First-principles data

formula; system; functional; remark; result
an O vacancy near the interface of amorphous HfO2 on amorphous InGa3Zn2O8; 0.2 Å into the amorphous HfO2 from interface 1, at a site bonded to 2 Hf + 1 In; HISS; "one site in one model; one charge is only metastable; includes a wider rearrangement of the stack; a lower structure may be missing; the same calculation in HSE06 missed its lab check"; Fermi level above the amorphous InGa3Zn2O8 VBM at which charge states +2 and 0 have equal formation energy 4.52 eV
H_i near the a-Al2O3/a-InGa3Zn2O8 interface; on the a-InGa3Zn2O8 side, 0.6 Å from interface 1, bonds: 1 O at charge +1, 1 Ga and 1 Zn at charge -1; DFT-r2SCAN; "one site in one model; a metastable level in HSE06; the glass itself may hold the carrier; the H stays a proton, with its electrons on the stack's own atoms; not converged with the cell's size; its depth differs with its charge; the same calculation in HSE06 missed its lab check"; Fermi level above the amorphous InGa3Zn2O8 VBM at which charge states 0 and -1 have equal formation energy 1.40 eV